Simulation summary

orthorhombic ordered WSe₀.₅S₁.₅ (Pnma, #62), Hᵢ center / the study of a defect in HSE06 (with r²SCAN+rVV10's lattice and size correction) / donor level below the CBM (HSE06): 0.39 eV / defect acceptor charge transition level (CTL) relative to EV from the HSE06 hybrid functional: 1.30 eV / deepest defect energy level above the VBM or below the CBM, whichever is closer (DFT-HSE06): 0.39 eV / HSE06 formation energy of H_i⁺ at the VBM (H₂ gas reference): 1.43 eV
monoclinic GeSeS (C2/c, #15), V_S center / the study of a defect in HSE06 (with r²SCAN+rVV10's lattice and size correction) / donor level below the CBM (HSE06): 2.47 eV / defect acceptor charge transition level (CTL) relative to EV from the HSE06 hybrid functional: 2.25 eV
monoclinic WHoO₄Cl (C2/m, #12), Hf_Ho center / the study of a defect in HSE06 (on r²SCAN's structures) (remark: 4f levels left out) / donor level below the CBM (HSE06): 1.04 eV / deepest defect energy level above the VBM or below the CBM, whichever is closer (DFT-HSE06): 1.04 eV
orthorhombic ScYOSe₂ (Pnma, #62), V_Se center / the study of a defect in HSE06 (on r²SCAN's structures) / donor level below the CBM (HSE06): 0.17 eV / distance of the deepest anion-vacancy transition level from the closest band edge in HSE06: 0.74 eV
monoclinic AgPHSF (P2₁/c, #14), Pd_Ag center / the study of a defect in HSE06 (with r²SCAN's lattice and size correction) / donor level below the CBM (HSE06): 2.59 eV / defect acceptor charge transition level (CTL) relative to EV from the HSE06 hybrid functional: 1.47 eV / deepest defect energy level above the VBM or below the CBM, whichever is closer (DFT-HSE06): 1.47 eV
KCuU2V2O12 (Pc), N on O's site / the study of a defect in HSE06 (on r²SCAN's structures) / donor level below the CBM (HSE06): 2.15 eV / defect acceptor charge transition level (CTL) relative to EV from the HSE06 hybrid functional: 0.73 eV / deepest defect energy level above the VBM or below the CBM, whichever is closer (DFT-HSE06): 0.73 eV
orthorhombic AlNbNa₄As₄ (I222, #23), Hᵢ center / the study of a defect in HSE06 (with r²SCAN's lattice and size correction) / donor level below the CBM (HSE06): 0.44 eV / defect acceptor charge transition level (CTL) relative to EV from the HSE06 hybrid functional: 0.75 eV / deepest defect energy level above the VBM or below the CBM, whichever is closer (DFT-HSE06): 0.44 eV / HSE06 formation energy of H_i⁺ at the VBM (H₂ gas reference): 0.81 eV
LiDyOF2 (Cmcm), Ca on Li's site / the study of a defect in HSE06 (with r²SCAN's lattice and size correction) (remark: 4f levels left out) / donor level below the CBM (HSE06): 1.33 eV / defect acceptor charge transition level (CTL) relative to EV from the HSE06 hybrid functional: 6.03 eV / deepest defect energy level above the VBM or below the CBM, whichever is closer (DFT-HSE06): 1.33 eV
tetragonal Lu₂P₃N₇ (P4̄2₁m, #113), Hf_Lu center / the study of a defect in HSE06 (with r²SCAN's lattice and size correction) / donor level below the CBM (HSE06): 0.63 eV / deepest defect energy level above the VBM or below the CBM, whichever is closer (DFT-HSE06): 0.63 eV
3R-copper aluminum dioxide, Hᵢ center / the study of a defect in HSE06 (with r²SCAN's lattice and size correction) / donor level below the CBM (HSE06): 2.73 eV / defect acceptor charge transition level (CTL) relative to EV from the HSE06 hybrid functional: 2.26 eV / deepest defect energy level above the VBM or below the CBM, whichever is closer (DFT-HSE06): 1.24 eV / HSE06 formation energy of H_i⁺ at the VBM (H₂ gas reference): 1.31 eV
wurtzite AlSb (P63mc), interstitial H / the study of a defect in HSE06 (with r²SCAN's lattice and size correction) / donor level below the CBM (HSE06): 1.01 eV / defect acceptor charge transition level (CTL) relative to EV from the HSE06 hybrid functional: 0.60 eV / deepest defect energy level above the VBM or below the CBM, whichever is closer (DFT-HSE06): 0.60 eV / HSE06 formation energy of H_i⁺ at the VBM (H₂ gas reference): 1.45 eV
tetragonal VHf₂YO₈ (I4̄2m, #121), Hf_Y center / the study of a defect in HSE06 (on r²SCAN's structures) / donor level below the CBM (HSE06): 1.48 eV / deepest defect energy level above the VBM or below the CBM, whichever is closer (DFT-HSE06): 1.48 eV
orthorhombic Sn₃O₂F₂ (Cmc2₁, #36), Hᵢ center / the study of a defect in HSE06 (with r²SCAN+rVV10's lattice and size correction) / donor level below the CBM (HSE06): 0.61 eV / defect acceptor charge transition level (CTL) relative to EV from the HSE06 hybrid functional: 0.80 eV / deepest defect energy level above the VBM or below the CBM, whichever is closer (DFT-HSE06): 0.61 eV / HSE06 formation energy of H_i⁺ at the VBM (H₂ gas reference): 0.85 eV
orthorhombic InLaN₂ (Pna2₁, #33), Mg_In center / the study of a defect in HSE06 (with r²SCAN's lattice and size correction) / donor level below the CBM (HSE06): 1.50 eV / defect acceptor charge transition level (CTL) relative to EV from the HSE06 hybrid functional: 0.81 eV / deepest defect energy level above the VBM or below the CBM, whichever is closer (DFT-HSE06): 0.81 eV
rhombohedral AlNi₂KO₆ (R3̄, #148), Co_Ni center / the study of a defect in HSE06 (with r²SCAN's lattice and size correction) / donor level below the CBM (HSE06): 3.13 eV / defect acceptor charge transition level (CTL) relative to EV from the HSE06 hybrid functional: 2.25 eV / deepest defect energy level above the VBM or below the CBM, whichever is closer (DFT-HSE06): 1.10 eV
tetragonal BeCu₂GeS₄ (I4̄2m, #121), Hᵢ center / the study of a defect in HSE06 (in r²SCAN's lattice) / donor level below the CBM (HSE06): 0.70 eV / defect acceptor charge transition level (CTL) relative to EV from the HSE06 hybrid functional: 0.93 eV / deepest defect energy level above the VBM or below the CBM, whichever is closer (DFT-HSE06): 0.70 eV / HSE06 formation energy of H_i⁺ at the VBM (H₂ gas reference): 1.18 eV
tetragonal CdLi₂GeSe₄ (I4̄2m, #121), V_Se center / the study of a defect in HSE06 (with r²SCAN+rVV10's lattice and size correction) / donor level below the CBM (HSE06): 1.44 eV / distance of the deepest anion-vacancy transition level from the closest band edge in HSE06: 1.03 eV
monoclinic HgTiO₃ (mercury titanate) (C2/m, #12), V_O center / a hydrogen-like model (on r²SCAN's band mass) (remark: a hydrogen-like estimate) / donor level below the CBM (HSE06): 0.02 eV / deepest defect energy level above the VBM or below the CBM, whichever is closer (DFT-HSE06): 0.10 eV
monoclinic W₃SeS₅ (Cc, #9), Hᵢ center / the study of a defect in HSE06 (with r²SCAN+rVV10's lattice and size correction) / donor level below the CBM (HSE06): 0.42 eV / defect acceptor charge transition level (CTL) relative to EV from the HSE06 hybrid functional: 1.26 eV / deepest defect energy level above the VBM or below the CBM, whichever is closer (DFT-HSE06): 0.42 eV / HSE06 formation energy of H_i⁺ at the VBM (H₂ gas reference): 1.49 eV
tetragonal Be₃ZnTe₄ (I4̄2m, #121), Hᵢ center / the study of a defect in HSE06 (with r²SCAN's lattice and size correction) / donor level below the CBM (HSE06): 1.90 eV / defect acceptor charge transition level (CTL) relative to EV from the HSE06 hybrid functional: 0.84 eV / deepest defect energy level above the VBM or below the CBM, whichever is closer (DFT-HSE06): 0.84 eV / HSE06 formation energy of H_i⁺ at the VBM (H₂ gas reference): 1.39 eV
monoclinic Ag₂Li₇As₃ (Cc, #9), Hᵢ center / the study of a defect in HSE06 (with r²SCAN+rVV10's lattice and size correction) / donor level below the CBM (HSE06): 1.18 eV / defect acceptor charge transition level (CTL) relative to EV from the HSE06 hybrid functional: 0.11 eV / deepest defect energy level above the VBM or below the CBM, whichever is closer (DFT-HSE06): 0.11 eV / HSE06 formation energy of H_i⁺ at the VBM (H₂ gas reference): 1.58 eV
trigonal Be₂PoTe (P3m1, #156), Hᵢ center / the study of a defect in HSE06 (with r²SCAN+rVV10's lattice and size correction) / donor level below the CBM (HSE06): 2.21 eV / defect acceptor charge transition level (CTL) relative to EV from the HSE06 hybrid functional: 0.34 eV / deepest defect energy level above the VBM or below the CBM, whichever is closer (DFT-HSE06): 0.34 eV / HSE06 formation energy of H_i⁺ at the VBM (H₂ gas reference): 1.82 eV
MgC2O4 (P21/c), N on O's site / the study of a defect in HSE06 (with r²SCAN's lattice and size correction) / donor level below the CBM (HSE06): 2.80 eV / defect acceptor charge transition level (CTL) relative to EV from the HSE06 hybrid functional: 2.56 eV / deepest defect energy level above the VBM or below the CBM, whichever is closer (DFT-HSE06): 2.56 eV
wurtzite AlP (P63mc), Si on P's site / the study of a defect in HSE06 (with r²SCAN+rVV10's lattice and size correction) / donor level below the CBM (HSE06): 2.65 eV / defect acceptor charge transition level (CTL) relative to EV from the HSE06 hybrid functional: 0.76 eV / deepest defect energy level above the VBM or below the CBM, whichever is closer (DFT-HSE06): 0.76 eV
Mg2TeSe (I-42d), Sb on Te's site / the study of a defect in HSE06 (with r²SCAN+rVV10's lattice and size correction) / donor level below the CBM (HSE06): 2.30 eV / defect acceptor charge transition level (CTL) relative to EV from the HSE06 hybrid functional: 1.44 eV / deepest defect energy level above the VBM or below the CBM, whichever is closer (DFT-HSE06): 1.44 eV
zinc-blende boron monophosphide, Hᵢ center / the study of a defect in HSE06 (with r²SCAN+rVV10's lattice and size correction) / donor level below the CBM (HSE06): 0.77 eV / deepest defect energy level above the VBM or below the CBM, whichever is closer (DFT-HSE06): 0.77 eV
tetragonal SnGa₂MgLi₄O₈ (P4₃2₁2, #96), Hᵢ center / the study of a defect in HSE06 (with r²SCAN's lattice and size correction) / donor level below the CBM (HSE06): 0.41 eV / defect acceptor charge transition level (CTL) relative to EV from the HSE06 hybrid functional: 5.10 eV / deepest defect energy level above the VBM or below the CBM, whichever is closer (DFT-HSE06): 0.41 eV / HSE06 formation energy of H_i⁺ at the VBM (H₂ gas reference): -2.44 eV
tetragonal scheelite bismuth vanadium tetraoxide, Si_V center / the study of a defect in HSE06 (with r²SCAN's lattice and size correction) / donor level below the CBM (HSE06): 2.69 eV / defect acceptor charge transition level (CTL) relative to EV from the HSE06 hybrid functional: 0.74 eV / deepest defect energy level above the VBM or below the CBM, whichever is closer (DFT-HSE06): 0.74 eV
tetragonal AlBeHgCuTe₄ (I4̄, #82), Hᵢ center / the study of a defect in HSE06 (with r²SCAN's lattice and size correction) / donor level below the CBM (HSE06): 1.31 eV / defect acceptor charge transition level (CTL) relative to EV from the HSE06 hybrid functional: 0.46 eV / deepest defect energy level above the VBM or below the CBM, whichever is closer (DFT-HSE06): 0.46 eV / HSE06 formation energy of H_i⁺ at the VBM (H₂ gas reference): 1.40 eV
monoclinic Al₆MgGeN₈ (P2₁, #4), V_N center / the study of a defect in HSE06 (with r²SCAN's lattice and size correction) / donor level below the CBM (HSE06): 2.56 eV / defect acceptor charge transition level (CTL) relative to EV from the HSE06 hybrid functional: 2.97 eV / deepest defect energy level above the VBM or below the CBM, whichever is closer (DFT-HSE06): 2.33 eV
orthorhombic TaCu₂AgTe₂Se₂ (Cmm2, #35), Hᵢ center / the study of a defect in HSE06 (with r²SCAN's lattice and size correction) / donor level below the CBM (HSE06): 1.19 eV / defect acceptor charge transition level (CTL) relative to EV from the HSE06 hybrid functional: 0.74 eV / deepest defect energy level above the VBM or below the CBM, whichever is closer (DFT-HSE06): 0.74 eV / HSE06 formation energy of H_i⁺ at the VBM (H₂ gas reference): 1.53 eV
Cs2AgScI6 (I4/m), interstitial H / the study of a defect in HSE06 (with r²SCAN's lattice and size correction) / donor level below the CBM (HSE06): 1.15 eV / defect acceptor charge transition level (CTL) relative to EV from the HSE06 hybrid functional: 1.93 eV / deepest defect energy level above the VBM or below the CBM, whichever is closer (DFT-HSE06): 1.15 eV / HSE06 formation energy of H_i⁺ at the VBM (H₂ gas reference): 0.33 eV